| compound | symmetry | case | theory | surface energy [J/m²] |
|---|---|---|---|---|
| FeGa2Y8 (1 1 0) surface | #12 | d_slab = 9.5 Å | DFT (PBEsol) | 1.07 |